DFT results

compound & symmetry & case & functional & N(E) within ~0.2 eV of E_F [states/eV per atom] \\
\hline
SrSnP & P4/nmm & (100) surface, 8.6 Å film & DFT (PBEsol) & 0.361 \\
Ge1 Si1 Ti1(0 0 1) surface & #15 & 8.7 Å thick & RPBE & 0.740 \\
Ga1 Sn1 & - & (100) thin film, approx. thickness 11 Å, Pb instead of the outermost Sn & r2SCAN meta-GGA & 0.532 \\
PdPtF6 & R-3 & (11-20) surface, 5.3 Å film & DFT (PBE) & 1.377 \\